Simulation summary

crystal & symmetry & case & theory & remark & result \\
\hline
Ir atom dissolved interstitially in amorphous WN & - & starting positions at the largest voids, after relaxation, mean over sites & PBEsol on r²SCAN geometries & not checked against measurements; a learned potential made the glass; the glass settled further at some sites & heat of solution relative to bulk Ir 0.57 eV \\
CoSi2 & Fm-3m & Mg substituting for Si & optB86b-vdW on r²SCAN geometries & not checked against measurements & dissolution energy of Mg with elemental bulk Mg and Si as reference states 1.30 eV \\
NiSi & Pnma & N bound to the Ni vacancy, N coordination: 3 Si + 1 Ni, vacancy E_f included, N ref.: NH3 with H2 evolved, Ni ref.: pure element & r²SCAN+rVV10 on rescaled r²SCAN geometries & not checked against measurements & heat of solution without zero-point correction 2.90 eV; solution energy including r2SCAN zero-point energy 2.49 eV \\
WSi2 & I4/mmm & Au substituting for Si & optB86b-vdW on r²SCAN geometries & not checked against measurements; may not be converged with the cell's size & dissolution energy of Au with elemental bulk Au and Si as reference states 2.38 eV \\
an extra La atom in amorphous Ta2O5 & - & charge +3, Fermi level at mid-gap, mean over cells' lowest sites & HSE06 on r²SCAN geometries & not checked against measurements; a learned potential made the glass; the glass settled further in some cells & E_sol vs. isolated La atom -12.01 eV \\
amorphous SiO2 with one OH group per six Si atoms (Si36O75H6 model) & - & one HCl molecule, at the minimum-energy site of one simulation cell, centre 2.8 Å from the closest atom of the guest-free glass, closest contact H···O = 1.86 Å & rev-vdW-DF2 on r²SCAN+rVV10 geometries & not checked against measurements; the glass is a bond-switching model & E(host + dissolved gas) − E(host) − E(free gas) -0.40 eV \\
interstitial Ru atom in amorphous hydrogenated silicon carbonitride, a-SiCN:H, containing 21 at.% H & - & charge +2, Fermi level at the gap centre, ⟨lowest-energy site⟩ averaged over the simulation cells & r²SCAN & not checked against measurements; the glass is a bond-switching model; charge or spin leaves the guest in some cells; the guest binds to a flaw of the glass in some cells; the glass settled further in some cells & heat of solution relative to bulk Ru 3.13 eV; E_sol vs. isolated Ru atom -3.14 eV \\
an extra Mg atom in amorphous SiO2 & - & charge +1, Fermi level at mid-gap, mean over cells' lowest sites & HSE06 on r²SCAN geometries & not checked against measurements; a learned potential made the glass & E_sol vs. isolated Mg atom -1.13 eV \\
amorphous SiOCN (hydrogen content 11 at.%, cell composition Si40O40N18C10H14) & - & one CO2 molecule, at the minimum-energy site of one simulation cell, centre 2.93 Å from the closest atom of the guest-free glass, closest contact O···H = 2.40 Å & r²SCAN on r²SCAN+rVV10 geometries & not checked against measurements; the glass is a bond-switching model; for the intact gas, which may also react with the glass & E(host + dissolved gas) − E(host) − E(free gas) -0.24 eV \\
amorphous SiO2 & - & one CH4 molecule, at one cell's lowest site, centred 3.38 Å from the nearest atom of the undisturbed glass, closest contact H to O 2.82 Å & PBE0-D3(BJ) on r²SCAN+rVV10 geometries & not checked against measurements; a learned potential made the glass & E(host + dissolved gas) − E(host) − E(free gas) -0.34 eV \\
a-Si4O5N2 & - & one HF molecule, at the minimum-energy site of one simulation cell, centre 2.6 Å from the closest atom of the guest-free glass, closest contact H···N = 1.62 Å & PBE0-D3(BJ) on r²SCAN+rVV10 geometries & not checked against measurements; a learned potential made the glass; for the intact gas, which may also react with the glass & E(host + dissolved gas) − E(host) − E(free gas) -0.48 eV \\
CH2-bridged OSG (SiCOH) with CH2 at 25% of the bridging sites (modeled as Si32C16O48H32) & - & one CH4 molecule, lowest-energy solute site in one amorphous cell, centred 2.81 Å from the nearest atom of the solute-free host, minimum solute–host separation r(H–H) = 2.49 Å & rev-vdW-DF2 on r²SCAN+rVV10 geometries & not checked against measurements; the glass is a bond-switching model & E(host + dissolved gas) − E(host) − E(free gas) -0.32 eV \\
a-SiC:H with 42 at.% H (modeled as Si40C44H60) & - & one Ar atom, at the minimum-energy site of one simulation cell, centre 2.85 Å from the closest atom of the guest-free glass, closest contact Ar···H = 2.86 Å & PBE0-D3(BJ) on r²SCAN+rVV10 geometries & not checked against measurements; the glass is a bond-switching model & E(host + dissolved gas) − E(host) − E(free gas) -0.27 eV \\
MoSi2 & I4/mmm & Al on Mo's site & PBEsol on r²SCAN geometries & not checked against measurements; may not be converged with the cell's size & dissolution energy of Al with elemental bulk Al and Mo as reference states 3.54 eV \\
W & Im-3m & interstitial Cl, energetically preferred site, Cl with 4 neighboring W, referenced to Cl2 gas & PBEsol on rescaled r²SCAN geometries & not checked against measurements & heat of solution without zero-point correction 7.78 eV; solution energy including r2SCAN zero-point energy 7.85 eV \\
TiC & Fm-3m & W substituting for Ti & optB86b-vdW on r²SCAN geometries & not checked against measurements & dissolution energy of W with elemental bulk W and Ti as reference states 0.88 eV \\
La atom inserted into amorphous SiOCN containing 11% H & - & charge +2, Fermi level at the gap centre, ⟨lowest-energy site⟩ averaged over the simulation cells & r²SCAN+rVV10 on r²SCAN geometries & not checked against measurements; the glass is a bond-switching model; charge or spin leaves the guest in some cells & heat of solution relative to bulk La -0.35 eV; E_sol vs. isolated La atom -4.57 eV \\
Ta2N & P-31m & interstitial Cl, preferred site, Cl chemical potential from Cl2(g) & PBEsol on rescaled r²SCAN geometries & not checked against measurements; the lowest interstitial has a host atom off its site, which may take a high barrier to reach & heat of solution without zero-point correction 4.92 eV; solution energy including r2SCAN zero-point energy 4.96 eV \\
Mo atom dissolved interstitially in amorphous HfSiO4 & - & charge +4, Fermi level at the gap centre, ⟨lowest-energy site⟩ averaged over the simulation cells & PBEsol on r²SCAN geometries & not checked against measurements; a learned potential made the glass & heat of solution relative to bulk Mo 3.95 eV; E_sol vs. isolated Mo atom -3.16 eV \\
Ta2C & P-3m1 & Cu on C's site & r²SCAN & not checked against measurements & E_sol(Cu), μ_Cu = E_bulk(Cu), μ_C = E(diamond) 5.99 eV \\
TiAl3 & I4/mmm & interstitial B, most stable configuration, B chemical potential from B2H6 (reactant) and H2 (product) & PBEsol on rescaled r²SCAN geometries & not checked against measurements & heat of solution without zero-point correction 1.01 eV; solution energy including r2SCAN zero-point energy 0.70 eV \\
TaN & P-6m2 & C bound to the N vacancy, C coordinated by 6 Ta, vacancy formation energy included, C from CH4 releasing H2, removed N referenced to elemental N & r²SCAN & not checked against measurements & heat of solution without zero-point correction 2.84 eV; ZPE-corrected solution energy 2.29 eV \\
additional gallium atom in an a-C:H matrix with 36 atomic percent hydrogen & - & for q = 0, averaged over cells with only the lowest-energy site of each counted & PBEsol on r²SCAN geometries & not checked against measurements; the glass is a bond-switching model; charge or spin leaves the guest in some cells; the glass settled further in some cells & heat of solution relative to bulk Ga 1.94 eV; E_sol vs. isolated Ga atom -1.12 eV \\
Ca atom dissolved interstitially in amorphous Si3N4 & - & charge +2, Fermi level at the gap centre, ⟨lowest-energy site⟩ averaged over the simulation cells & r²SCAN & not checked against measurements; a learned potential made the glass; the guest binds to a flaw of the glass in some cells & heat of solution relative to bulk Ca -1.39 eV; E_sol vs. isolated Ca atom -3.49 eV \\